HSE06@PBE run on HgZnGa4S8 (P1, No. 1), V_S⁰ center (site 2 of 4), 28-atom supercell finished: calculated widest gap near the Fermi level = 2.552 eV, calculated gap between filled and empty levels = 2.552 eV
MACE-MPA-0 (machine-learned potential) run on RhAl (R-3m, No. 166) finished: volume = 13.5 Å³/atom